| formula | case | functional | remark | result |
|---|---|---|---|---|
| oxygen interstitial (O_i) in amorphous In-Ga oxide with In:Ga = 1:1 | averaged over sites | HSE06 + transition-state theory with r2SCAN prefactors | a learned potential made the glass; not checked against measurements; it may sooner change its charge at some sites; a lower hop is often missed | decimal logarithm of the per-second rate at which the extra oxide ion moves on over the lowest barrier, charge -2, at 100 °C 1.6; decimal logarithm of the per-second rate at which the extra oxide ion moves on over the lowest barrier, charge -2, at 250 °C 5.0; decimal logarithm of the per-second rate at which the extra oxide ion moves on over the lowest barrier, charge -2, at 400 °C 6.8 |
| oxygen vacancy (V_O) in amorphous indium antimony oxide with In:Sb = 5:1 | averaged over sites | HISS + transition-state theory with r2SCAN prefactors | a learned potential made the glass; not checked against measurements | log10(k/s⁻¹) for the lowest-barrier vacancy jump at 100 °C, q = +2 4.6; log10(k/s⁻¹) for the lowest-barrier vacancy jump at 250 °C, q = +2 7.0; log10(k/s⁻¹) for the lowest-barrier vacancy jump at 400 °C, q = +2 8.3 |
| an O vacancy in amorphous In-Nb oxide (In:Nb = 5:1) | mean over sites | DD-PBE0 + transition-state theory with r2SCAN prefactors | a learned potential made the glass; not checked against measurements; only 5 of 12 sites gave a value; in r2SCAN it would probably ionise first at most sites; a larger cell would probably lower r2SCAN's barrier at most sites | log10(k/s⁻¹) for the lowest-barrier vacancy jump at 100 °C, q = 0 -7.6; log10(k/s⁻¹) for the lowest-barrier vacancy jump at 250 °C, q = 0 -1.5; log10(k/s⁻¹) for the lowest-barrier vacancy jump at 400 °C, q = 0 1.8 |
| (N2)_i in amorphous In–Ga–Zn–O (In:Ga:Zn = 1:1:2) | mean over near-void sites | DD-PBE0 + transition-state theory with r2SCAN prefactors | a learned potential made the glass; not checked against measurements; a lower hop is often missed; one hop doesn't show how mobile it is | log₁₀(k/s⁻¹) of the lowest-barrier N2 migration hop at 100 °C, q = 0 -14.0; log₁₀(k/s⁻¹) of the lowest-barrier N2 migration hop at 250 °C, q = 0 -6.4; log₁₀(k/s⁻¹) of the lowest-barrier N2 migration hop at 400 °C, q = 0 -2.1 |